Task: estimate the r²SCAN+U result for BaO6PuSc (P-31c, No. 163).
Answer: energy above hull 76 meV/atom and density 5.80 g/cm³